r2SCAN gives Mn3Pt5 [Cmmm] an average volume per atom of 14.8 Å³/atom.
r2SCAN+U gives RbNpVO6 [No. 5] an average volume per atom of 18.8 Å³/atom.